DFT results

Task: estimate the r²SCAN+U+rVV10 shifted to the HSE06 gap result for K2MnCrCl6 (space group I4/m, #87).
Answer: threshold energy for direct absorption of 1 per micrometer 4.62 eV, calculated absorption onset relative to the band gap 1.52 eV, threshold energy for direct absorption of 10 per micrometer 4.84 eV, direct optical absorption coefficient α at λ = 589 nm 0.00 per μm and ideal PCE at 0.5 μm absorber thickness (direct transitions only) 0.3 %

Task: estimate the r²SCAN shifted to the HSE06 gap result for BaTbIO6 (space group P312, #149) (remark: 4f levels left out).
Answer: threshold energy for direct absorption of 1 per micrometer 4.94 eV, calculated absorption onset relative to the band gap 0.86 eV, threshold energy for direct absorption of 10 per micrometer 5.35 eV, direct optical absorption coefficient α at λ = 589 nm 0.00 per μm and ideal PCE at 0.5 μm absorber thickness (direct transitions only) 0.0 %